formula  symmetry  system  theory  length of the most stretched Si–O bond at 25% tensile strain [angstrom]  length of the most stretched Si–O bond at 27.5% tensile strain [angstrom]  length of the most stretched Si–O bond at 30% tensile strain [angstrom]  length of the most stretched Si–O bond at 32.5% tensile strain [angstrom]  length of the most stretched Si–O bond at 35% tensile strain [angstrom]  length of the most stretched Si–O bond at 37.5% tensile strain [angstrom]
SiO2  P3121  α-quartz structure, in tension along [10-10], other stresses relaxed  DFT (r2SCAN)  1.690  1.705  1.720  1.740  1.758  1.778